SrBaF4 in R-3m / DFT (PBEsol) / total (electronic + ionic) dielectric constant: 8.0
HfNb<sub>2</sub>O<sub>7</sub> in Pa-3, at a pressure of 4 GPa / DFT (PBEsol) / total (electronic + ionic) dielectric constant: 11.6